Simulation summary

The B_Si-Hᵢ associate in beta-Si₃N₄ (charge -1, spin 1/2, about C1 symmetry, nucleus: Si with 4 N at 1.73 to 1.74 Å, 2.79 Å from the atom with the most spin) was studied in DD-PBE0 on HSE06 geometries (remark: this charge is never the stable one), where its spin density integrated over the atom's Voronoi cell equals -0.001 electrons.